First-principles data

Calculations on a (100) slab of ordered Hf₀.₅Zr₀.₅O₂ (space group P2₁) (5.0 Å thick film) with SevenNet-0+D3(BJ) (machine-learned potential) yield a surface energy of 1.6 J m-2. With LDA, we obtain for a (010) slab of ordered Sc₀.₈In₀.₂N (space group Immm) (6.8 Å thick film) (remark: doubtful: it includes the strain energy of another functional's geometry) a surface energy of 1.4 J m-2. With PET-OMat-S (machine-learned potential), we obtain for a (001) slab of Nb1 P1 S1 (space group Immm) (5.9 Å thick film) a surface energy of 1.4 J m-2. With PET-MAD-S 1.6 (machine-learned potential), we obtain for the (11-20) surface of Pb5SSe2Te2 (space group R3m) (4.4 Å film) a surface energy of 0.2 J m-2. With vdW-DF-C09, we obtain for a (110) slab of Cu1 Ni1 Zn2 (space group Pmmm) (4.2 Å thick film) (remark: doubtful: it includes the strain energy of another functional's geometry) a surface energy of 2.1 J m-2. With LDA, we obtain for the (110) surface of TlI (space group Fm-3m) (15.1 Å film) (remark: doubtful: it includes the strain energy of another functional's geometry) a surface energy of 0.2 J m-2. With rSCAN, we obtain for a (001) slab of Rh1 Sn1 (space group P2₁3) (7.6 Å thick film) (remark: doubtful: it includes the strain energy of another functional's geometry) a surface energy of 1.0 J m-2. With PBEsol+D3, we obtain for a (112̄0) slab of Cd2 I1 P1 (space group P3m1) (10.9 Å thick film) (remark: doubtful: it includes the strain energy of another functional's geometry) a surface energy of 0.4 J m-2. With MACE-MPA-0 (machine-learned potential), we obtain for a (101̄0) slab of C2 Cr1 Ta1 (space group R3̄m) (5.3 Å thick film) a surface energy of 2.6 J m-2. Calculations on a (112̄0) slab of ordered HgS₀.₅Se₀.₅ (space group P3m1) (8.5 Å thick film) with PW91 (remark: doubtful: it includes the strain energy of another functional's geometry) yield a surface energy of 0.1 J m-2. Calculations on a (112̄0) slab of ordered InP₀.₅As₀.₅ (space group R3̄m) (7.8 Å thick film) with r2SCAN yield a surface energy of 0.6 J m-2. Calculations on a (110) slab of CsCl-type potassium iodide (6.1 Å thick film) with r²SCAN+D4 (remark: doubtful: it includes the strain energy of another functional's geometry) yield a surface energy of 0.2 J m-2. As measured, KI (Fm-3m) has a surface energy of 0.139 J/m² ((001) face, extrapolated to 0 K, cleavage or contact angle). Calculations on a (100) slab of rutile titanium dioxide (13.9 Å thick film) with PBEsol (remark: doubtful: it includes the strain energy of another functional's geometry) yield a surface energy of 0.8 J m-2. Experimentally, TiO2 (rutile, P42/mnm) has a mean surface energy of 2.2 J/m² (anhydrous surface). With revPBE, we obtain for the (100) surface of HfZrSi2 (space group P21/m) (10.6 Å film) (remark: doubtful: it includes the strain energy of another functional's geometry) a surface energy of 1.7 J m-2. Calculations on the (111) surface of cubic Ag2O (space group Pn-3m) (11.1 Å film) with PET-MAD-S 1.6 (machine-learned potential) yield a surface energy of 0.7 J m-2. Calculations on a (100) slab of Ge1 Pb1 S1 Se1 (space group Pmn2₁) (6.1 Å thick film) with PBEsol yield a surface energy of 0.4 J m-2. With PBE, we obtain for the (11-20) surface of In2Ga2AlAs5 (space group R3m) (6.3 Å film) a surface energy of 0.5 J m-2. With PET-OMAD-S (machine-learned potential), we obtain for a (110) slab of Ag2 Li3 (space group P4/mmm) (6.7 Å thick film) a surface energy of 0.7 J m-2. Calculations on a (0001) slab of In (indium) (space group P6₃/mmc) (5.5 Å thick film) with PBEsol+D3(BJ) yield a surface energy of 0.7 J m-2. Experiment gives In (I4/mmm) a mean surface energy of 0.674 J/m² (high temperature, near melting point). Calculations on a (110) slab of Ag1 Cu1 Ti4 (space group P4/mmm) (8.2 Å thick film) with PBEsol yield a surface energy of 2.1 J m-2. With PBE, we obtain for a (100) slab of ordered Hf₀.₅Ti₀.₅O₂ (space group Pmma) (7.8 Å thick film) (remark: doubtful: it includes the strain energy of another functional's geometry) a surface energy of 0.7 J m-2. Calculations on a (110) slab of chalcopyrite cadmium germanium arsenide (space group I4̄2d) (16.8 Å thick film) with LDA yield a surface energy of 0.7 J m-2. Calculations on a (001) slab of FeSb₂ (iron diantimonide) (space group Pnnm) (6.6 Å thick film) with PET-OMat-S (machine-learned potential) yield a surface energy of 0.9 J m-2. With r2SCAN, we obtain for a (100) slab of Ni1 Si2 Ti1 (space group Pmn2₁) (9.5 Å thick film) (remark: doubtful: it includes the strain energy of another functional's geometry) a surface energy of 1.5 J m-2.